Computed values

DFT-HSE06 gives interstitial Fe in alpha-Al2O3 [R-3c] (net spin 0 μB at charge +2 and 1 μB at charge +1, in a metastable form at charge +1) (remark: the spin is unsure; a lower electronic state was found; from an extrapolated curve; such barriers missed their lab check, and real ones can be far lower) a classical capture barrier from the configuration-coordinate curves (electron capture at charge +2) of 0.37 eV.

DFT-r2SCAN gives an arsenic dopant on a silicon site next to a phosphorus dopant on a carbon site in 4H-silicon carbide (hexagonal C site plus cubic (k) Si site, M(q = +1) = 1 μ_B, M(q = 0) = 0 μ_B) (remark: one charge is never the lowest (negative U); the same atoms are lower as another defect; such barriers missed their lab check, and real ones can be far lower) a Marcus capture barrier (electron capture at charge +1) of 0.00 eV, a classical capture barrier from the configuration-coordinate curves (hole capture at charge 0) of 1.27 eV and a Marcus capture barrier (hole capture at charge 0) of 1.01 eV.

optB86b-vdW on r2SCAN geometries predicts that vacancy-assisted cadmium migration in zirconium disilicide [Cmcm] (on Si's site, paired with a Si vacancy, axes c < a < b) (remark: not checked against measurements; activation energies built on it missed their lab check) has a migration barrier (within the (010) plane) of 1.06 eV, a upper bound on the migration barrier (in all three dimensions) of 2.29 eV and a top of the highest hop in which the guest moves (above the lowest guest-vacancy pair) of 0.63 eV.

harmonic transition-state theory on optB88-vdW//rev-vdW-DF2 gives CH3OH* dissociation into CH3O* + H* on the Mo(110) surface at an acac coverage of 2.3 nm⁻² (1.75 nm² cell, acac: acetylacetonate) (remark: the same calculation in rev-vdW-DF2 missed its lab check on clean surfaces' barriers; the layer has a lower arrangement that the search missed; the barrier may be too high, as the path starts above the reactants' lowest state; any barrier to entering the layer is left out) a log10 of the reaction probability per collision from the gas (300 °C, if the layer doesn't block it) of -1.2.

LC-ωPBE-D3(BJ)/SMD//B3LYP-D4 gives the breaking of the Ge-Si bond in a cluster model of SiGe, GeH2F-SiH3, on reaction with OH⁻ in the aqueous phase (1 M etchant, 3 more waters treated explicitly, associative channel) (remark: this method missed its lab check; ωB97M-V's barriers for Ge and SiGe are far above those from measured etch rates) a Gibbs energy barrier at 25 °C (largest rise from the reactants or any minimum reached first) of 106.3 kJ/mol and a log10 of the Eyring rate per bond in s⁻¹ (25 °C, 1 mol/L of etchant) of -5.8.

DFT-HSE06 gives an aluminum dopant on a silicon site next to an aluminum dopant on a silicon site in sinoite (disilicon dinitride oxide) (charge 0, spin 1, about C1 symmetry, nucleus: Si with 1 O at 1.61 Å and 3 N at 1.71 to 1.73 Å, 1.73 Å from the atom with the most spin) a net spin on the atom (in its Voronoi cell) of 0.003 electrons, a net s spin on the atom (in its PAW sphere) of -0.003 electrons, a net p spin on the atom (in its PAW sphere) of -0.008 electrons and a net d spin on the atom (in its PAW sphere) of 0.006 electrons.

ωB97M-V/SMD//B3LYP-D4 predicts that Si-O scission by OH⁻(aq) in SiF3-OTi(OH)3 (Ti silicate cluster) (1 M etchant, 3 more waters treated explicitly, associative channel) (remark: this method missed its lab check; the metal has fewer neighbors than in many solids, so may react far more easily than its film; the metal may hold too few waters; forms with a further bridge, which can be much lower, were left out) has a Gibbs energy barrier at 25 °C (largest rise from the reactants or any minimum reached first) of 51.2 kJ/mol and a log10 of the Eyring rate per bond in s⁻¹ (25 °C, 1 mol/L of etchant) of 3.8.

DFT-r2SCAN predicts that an aluminum dopant on a hafnium site next to a tantalum dopant on a hafnium site in ferroelectric orthorhombic hafnia (ground-state configuration in each charge state) (remark: not checked against measurements) has a lowest principal value of the elastic dipole (positive if it expands the crystal) (charge 0) of -13.8 eV, a middle principal value of the elastic dipole (positive if it expands the crystal) (charge 0) of -11.3 eV and a highest principal value of the elastic dipole (positive if it expands the crystal) (charge 0) of -0.5 eV.

RPBE on rescaled PBEsol geometries predicts that an isolated [100] wire in vacuum, 1 nm in diameter, of cobalt [Fm-3m] (26 atoms/cell, 300 K, I ∥ wire axis) (remark: not checked against measurements; a lower magnetic state may have been missed) has a ballistic conductance of 11.7 G₀, a ballistic conductance per cross-sectional area of 1.10 ×10¹⁵ S/m², a ratio to the bulk's ballistic conductance per area of 0.670, a ratio to the bulk's conductivity (at the same constant relaxation time) of 0.692 and a share of the ballistic conductance in the majority spin channel of 45 %.

LC-ωPBE-D3(BJ)/SMD//B3LYP-D4 gives N(CH3)4⁺-assisted Si–Ge cleavage by aqueous OH⁻ in the Si(GeH3)3-GeH3 model of SiGe (reactants plus 3 explicit H2O, preformed etchant complex conc. 1 M, associative mechanism) (remark: this method missed its lab check; ωB97M-V's barriers for Ge and SiGe are far above those from measured etch rates) a Gibbs energy barrier at 25 °C (largest rise from the reactants or any minimum reached first) of 63.4 kJ/mol and a log10 of the Eyring rate per bond in s⁻¹ (25 °C, 1 mol/L of preassociated etchant) of 1.7.

LAK with a full core hole on r2SCAN geometries predicts that an O atom (neighbours Zn at 1.98 Å (which has 4 O), In at 2.15 Å (5 O), In at 2.21 Å (6 O), In at 2.22 Å (5 O)) in a-In-Zn-O (cation ratio In:Zn = 2:1) (pristine, quenched model 8, 1 eV broadening, energies calibrated against the measured ZnO peak) (remark: such values missed their lab check; a learned potential made the glass) has an onset of the O K-edge absorption (where the cross-section reaches 0.25 Mb) of 531.79 eV, a centroid of the O K-edge absorption (over 528 to 548 eV) of 538.08 eV, a peak energy of the O K-edge absorption (1st of 3 peaks) of 534.0 eV, a peak energy of the O K-edge absorption (2nd of 3 peaks) of 537.3 eV and a peak energy of the O K-edge absorption (3rd of 3 peaks) of 542.7 eV.

r2SCAN+rVV10 predicts that the reaction AsH3(g) → AsH2* + H* (dissociative adsorption) at two top atoms that face each other across a trough (bare Si and bare Si) on H-covered Si(110) surface, apart from the reacting sites (1.25 nm² slab cell) has a zero-point correction to the adsorption energy before reaction of 0.02 eV and a zero-point correction to the reaction energy (from the separated reactants to the product) of 0.07 eV.

RPBE//rev-vdW-DF2 predicts that the reaction ScCp3* → ScCp2* + (Cp)* on Al/Sc-terminated Al3Sc(111) precovered with 6.9 H per nm² (2.03 nm² cell) (remark: the surface itself rearranges; the search may have missed a lower arrangement of the layer; only an estimate, as no saddle converged) has an activation barrier from the adsorbed reactant of 0.66 eV.

LAK on r2SCAN geometries predicts that an O atom (bonded to 2 In and 2 Zn; 3.81 Å from the defect) (the lower in coupling of 2 such) at an O vacancy (charge +2; the missing O was bonded to 1 In, 1 Ga and 1 Zn; nearest metals Zn at 1.8 Å, Ga at 2.0 Å, In at 2.6 Å, In at 3.3 Å and In at 3.4 Å) in amorphous In-Ga-Zn-O (In:Ga:Zn = 3:1:2) (remark: such values missed their lab check; a learned potential made the glass; the structure isn't a minimum in HSE06) has a quadrupole coupling C_Q of ¹⁷O of -2.95 MHz.

r2SCAN+rVV10 predicts that a surface Zr atom (bonded to 6 O, and to O of the adsorbate; 0.8 Å below the adsorbate-free surface's top heavy atom) beside adsorbed atomic O on bare m-ZrO2(-111) surface (surface coverage 0.75 nm⁻²) has a shortest bond length Zr-O of 2.00 Å, a longest bond length Zr-O of 2.29 Å and a bond length Zr-O (to the adsorbate) of 2.29 Å.

HSE06 on r2SCAN geometries gives an In atom (bonded to 6 O; 3.06 Å from the defect) at interstitial H (charge -1; as H on metal; nearest metals In at 1.9 Å, In at 2.0 Å, In at 2.9 Å, In at 3.1 Å and In at 3.3 Å) in a-In-Zn-O (cation ratio In:Zn = 5:1) (remark: such values missed their lab check, which had only other elements; a learned potential made the glass; usually not the lowest form at this charge; includes a lasting rearrangement of the glass) a quadrupole coupling C_Q of ¹¹⁵In of 156 MHz.

r2SCAN+rVV10 gives the band of the Si-O stretch of OH bonded to Si (one mode per cell) at the reacting site after the step O-H* + HfCl4 → O-HfCl3* + HCl on SiO2(101) (α-cristobalite) terminated by 2.4 OH and 2.4 trimethylsilyloxy groups per nm² (lateral cell size 1.6 nm²) (remark: such values missed their lab check in r2SCAN+rVV10; one of several forms of this termination; the product may have lower forms) a harmonic wavenumber of 963 cm-1 and a harmonic wavenumber with D in place of H of 943 cm-1.

DFT-r2SCAN predicts that an O atom (bonded to 2 In and 2 Zn; 3.27 Å from the defect) at interstitial H (charge -1; as H on metal; nearest metals Zn at 1.8 Å, In at 2.0 Å, In at 2.1 Å, Zn at 2.9 Å and Zn at 2.9 Å) in a-In-Zn-O (cation ratio In:Zn = 1:2) (remark: such values missed their lab check; a learned potential made the glass; usually not the lowest form at this charge; includes a lasting rearrangement of the glass) has a quadrupole coupling C_Q of ¹⁷O of 1.68 MHz and a field-gradient asymmetry η of 0.23.

r2SCAN with half a core hole gives an O atom (neighbours Zn at 1.95 Å (which has 4 O), In at 2.12 Å (4 O), In at 2.15 Å (4 O), Zn at 2.26 Å (4 O); 2.56 Å from the defect) at an O vacancy (charge 0; the missing O was bonded to 1 In, 1 Ga and 2 Zn; nearest metals Ga at 1.6 Å, Zn at 1.7 Å, In at 2.1 Å, Zn at 2.6 Å and Ga at 3.3 Å) in amorphous In-Ga-Zn-O (In:Ga:Zn = 1:1:4) (convolved with a 1 eV broadening function, energies calibrated on the observed peak of ZnO) (remark: not checked against measurements; a learned potential made the glass) a peak cross-section of the O K-edge absorption (1st of 3 peaks) of 0.85 Mb, a peak cross-section of the O K-edge absorption (2nd of 3 peaks) of 1.22 Mb and a peak cross-section of the O K-edge absorption (3rd of 3 peaks) of 0.58 Mb.

LC-ωPBE-D3(BJ)/SMD//B3LYP-D4 predicts that the aqueous cleavage of the Ti-O bond of TiF3-OSi(OH)3 (a cluster model of a silicate of Ti) by water (3 further explicit waters, in pure water, hydrolysis) (remark: this method missed its lab check; no saddle was found, so a constrained structure stands in for it; includes the metal's uptake of water; the metal may hold too few waters; forms with a further bridge, which can be much lower, were left out) has a Gibbs energy of the transition state relative to the separated reactants (Ti-O breaks, 25 °C) of -1.3 kJ/mol.

harmonic transition-state theory on optB88-vdW//rev-vdW-DF2 gives HCOOH* → CHOH* + O* on ethylbenzene-precovered Ru(10-15) (1.8 molecules/nm²) (1.69 nm² cell, PhEt: ethylbenzene) (remark: the same calculation in rev-vdW-DF2 missed its lab check on clean surfaces' barriers; an adsorbed state may be short-lived) a log10 of the forward rate constant in s⁻¹ (200 °C) of 4.8, a log10 of the forward rate constant in s⁻¹ (300 °C) of 6.2 and a log10 of the forward rate constant in s⁻¹ (400 °C) of 7.1.

RPBE + harmonic transition-state theory on rescaled r2SCAN geometries and vibrations gives an additional O atom in a-Ti42C17N41 (averaged over cells, tunneling neglected) (remark: not checked against measurements; a most stable site has a host atom moved to another place, and a lower one may have been missed; an unconverged hop may be higher; a cell of the glass isn't fully settled; the settled glass's own saddles weren't calculated, which makes the barrier unsure; for H in metallic glasses such barriers are mostly above the measured ones; a learned potential made the glass; may be off by several orders of magnitude) a log10 of the diffusivity in m²/s (25 °C) of -58.6, a log10 of the diffusivity in m²/s (100 °C) of -48.1 and a log10 of the diffusivity in m²/s (400 °C) of -29.7.

HISS gives a silver dopant on an indium site in cubic indium(III) oxide (In site with O coordination number 6 and average bond distance 2.19 Å, supercell moment 0 μB for charge 0, 1 μB for charge -1) (remark: the host also self-traps holes; such barriers missed their lab check, and real ones can be far lower) a classical capture barrier from the configuration-coordinate curves (hole capture at charge -1) of 0.32 eV and a Marcus capture barrier (hole capture at charge -1) of 0.19 eV.

DD-RSH-CAM gives a strontium dopant on a titanium site in rhombohedral BTO a transition level above valence band (0/-2) of 1.65 eV and a transition level below conduction band (0/-2) of 3.54 eV.

TASK predicts that In interstitial near the amorphous HfO2/amorphous InGaZn4O7 interface (6.0 Å into the amorphous HfO2 from interface 1, bonded to 6 O at charge +3, bonded to 1 Hf + 3 O at charge +1) (remark: one site in one model; one charge is only metastable; the same calculation in HSE06 missed its lab check) has a transition level above valence band of amorphous InGaZn4O7 (+3/+1) of 3.06 eV.

r2SCAN on r2SCAN+rVV10 geometries gives a free-standing (001) slab of monoclinic (P21/c) Hf0.5Zr0.5O2 with 6 cation layers (layer-ordered Hf/Zr, (2×1) surface cell, no adsorbates, 2 Nd on Hf sites with 1 O vacancy per 53 Å² cell, dopants in the middle layers) (remark: not checked against measurements) a solution energy (taking up hexagonal Nd2O3 and giving off monoclinic HfO2) of 0.414 eV per Nd.

r2SCAN+rVV10 on rev-vdW-DF2 geometries predicts that an ordered monolayer of the phosphonic acid C18H39O3P (R-PO(OH)2 → RPO3H* + H*, R = octadecyl, H* on a surface anion) on bare GaN(10-10) surface (2.43 × 10¹⁴ molecules/cm², 2 per cell) (remark: not checked against measurements; protons moved, so the layer isn't quite the equation's product) has a reaction energy per molecule (from the uncoated surface and the gas, negative if favourable) of -6.80 eV.

r2SCAN+rVV10 predicts that the ligand transfer F* + Sn(acac)2 → acac* + SnF(acac), which hands acac to a top Sn atom (originally bonded to 6 F) on SnF4(001) (1.65 nm² cell) has a zero-point correction to the reaction energy (from the separated reactants to the separated products) of 0.01 eV.

rev-vdW-DF2 predicts that an ordered monolayer of the phosphonic acid C4H11O3P (R-PO(OH)2 → RPO3H* + H*, R = butyl, H* on a surface anion) on bare MgO(100) surface (4.55 × 10¹⁴ molecules/cm², 2 per cell) (remark: this kind of calculation missed its lab check; protons moved, so the layer isn't quite the equation's product; the molecules pull a cation off the surface, and may etch it) has a monolayer thickness (from the uncoated surface's top atom to the molecules', not counting H) of 7.4 Å.

RPBE at r2SCAN's lattice gives P on Te's site next to interstitial H in zinc-blende CdTe [F-43m] (charge 0, C3v symmetry) (remark: the structure may be metastable in r2SCAN) a bond length H-P (at the defect, 64-site cell, one k-point) of 1.433 Å.

DD-PBE0 on HSE06 geometries gives a carbon dopant on a nitrogen site next to a magnesium dopant on an aluminum site in wurtzite aluminum nitride [P63mc] (charge +1, spin 1/2, about C1 symmetry, nucleus: Al with 4 N at 1.87 to 1.96 Å, 2.91 Å from the atom with the most spin) (remark: this charge is never the stable one) a quadrupole coupling eQVzz/h of ²⁷Al of 8.58 MHz and a net spin on the atom (in its Voronoi cell) of 0.017 electrons.

PBEsol on rescaled r2SCAN geometries predicts that an additional N atom in a-W36Si14N50 (gas-phase N2 in equilibrium with the half-filled most stable site, ideal-gas approximation, mean over simulation cells) (remark: not checked against measurements; the glass itself settled at a site, which makes this unsure; a learned potential made the glass) has a log10 of the gas pressure in bar (25 °C) of -41.2, a log10 of the gas pressure in bar (100 °C) of -31.1 and a log10 of the gas pressure in bar (400 °C) of -13.1.